Calculated properties

trigonal Pd3TeSSe4 (P3m1) by DFT-LDA (remark: doubtful: it includes the strain energy of another functional's geometry) -> formation enthalpy -0.33 eV per atom
Al<sub>2</sub>CuGeO<sub>6</sub> (P-3m1, No. 164) by MS2 -> electronic density of states near the Fermi level (within about 0.2 eV) 0.329 states/eV per atom, spin polarization near the Fermi level -94.36 %, largest atomic spin magnetic moment 0.778 Bohr magnetons